{"formula": "lithium niobite (LiNbO2)", "case": "(10-10) biaxial strain, ε_∥ = +2%, ε_⊥ = 0", "xc": "PET-OMat-S+D3(BJ) (machine-learned potential)", "remark": "without LO-TO splitting", "highest-frequency Γ mode without LO–TO splitting [1/cm]": 673}